Simulation summary

Formula	Symmetry	System	Theory	Result
TaNbC2	R-3m	+1% uniaxial strain along [11-20]	GGA-PBEsol	lattice parameter a 3.147 angstrom; cell length c 15.36 angstrom; D_calc 11.20 g cm⁻³; average distance from each atom to its closest neighbor 2.216 angstrom; shortest Nb–neighbor distance in the first coordination shell 2.230 angstrom; longest Nb bond length in the first coordination shell 2.240 angstrom
cubic vanadium iron cobalt germanide (VFeCoGe)	F4̄3m	uniaxial [111] strain of -0.75%	GGA-PBE	lattice parameter a 5.755 angstrom; D_calc 8.307 g cm⁻³; average distance from each atom to its closest neighbor 2.472 angstrom; shortest Ge–neighbor distance in the first coordination shell 2.474 angstrom; longest Ge bond length in the first coordination shell 2.498 angstrom; mean lateral strain ε_lat 0.212 %